Simulation summary

DFT-PBEsol gives La2AsTe in R-3m a phonon-limited resistivity at 300 K of 24.8 μΩ cm.